Task: estimate the HSE03 result for Vac_{Nb}⁰ (site 2 of 2) in tetragonal TiNb [No. 139] (32 atoms/cell).
Answer: electronic DOS in a window of about ±0.4 eV centered on the Fermi energy 1.277 states/eV per atom

Task: estimate the r²SCAN+rVV10 result for Vac_{Si}⁰ (4-fold site) in tetragonal CaNiSi₃ [No. 107] (25 atoms/cell).
Answer: electronic DOS in a window of about ±0.4 eV centered on the Fermi energy 0.307 states/eV per atom

Task: estimate the r²SCAN-L result for S_{W}⁰ in cubic K₃WS₄ [No. 217] (32 atoms/cell).
Answer: electronic DOS in a window of about ±0.4 eV centered on the Fermi energy 0.421 states/eV per atom

Task: estimate the WC result for ZrPtGe [Pnma] (remark: doubtful: the average over energy may be far from the value at the Fermi level itself, and can even change the other way).
Answer: electronic DOS in a window of about ±0.4 eV centered on the Fermi energy 0.298 states/eV per atom

Task: estimate the r2SCAN result for Sc3Hf9Al22Ga2 [P1] (far pair).
Answer: electronic DOS in a window of about ±0.4 eV centered on the Fermi energy 0.331 states/eV per atom

Q: What does r²SCAN-L give for Na_{Ca} in trigonal ordered Sr₀.₅Ca₀.₅Si₂ [No. 164] (1 in every 4 substituted)?
A: The electronic DOS in a window of about ±0.4 eV centered on the Fermi energy is 0.162 states/eV per atom.

Task: estimate the AM05 result for tetragonal CaMg₄Sn₃ [No. 123].
Answer: electronic DOS in a window of about ±0.4 eV centered on the Fermi energy 0.275 states/eV per atom

Q: What does HSE06 give for Ir_{Rh} (9-fold site) in hexagonal ZrRhSn [No. 190] (1 in every 12 substituted)?
A: The electronic DOS in a window of about ±0.4 eV centered on the Fermi energy is 0.269 states/eV per atom.

Q: What does r²SCAN+rVV10 give for Li_{Si} (next to 8 Mo and 2 Si) in monoclinic pentamolybdenum trisilicide [No. 15] (1 in every 12 substituted)?
A: The electronic DOS in a window of about ±0.4 eV centered on the Fermi energy is 0.576 states/eV per atom.

Task: estimate the PBEsol result for Vac_{Ir}⁰ (next to 12 Ir) in cubic NbIr₇ [No. 225] (32 atoms/cell).
Answer: electronic DOS in a window of about ±0.4 eV centered on the Fermi energy 0.758 states/eV per atom

Q: What does AM05 give for Ir substituting for Co in Sc3CoAl5 [Amm2] (1 in 4)?
A: The electronic DOS in a window of about ±0.4 eV centered on the Fermi energy is 0.540 states/eV per atom.

Q: What does LDA give for Al substituting for Sn in a sheet of ZrSnS2Se2 (under -0.5% of biaxial strain in its plane, 16.7% Al)?
A: The electronic DOS in a window of about ±0.4 eV centered on the Fermi energy is 0.225 states/eV per atom.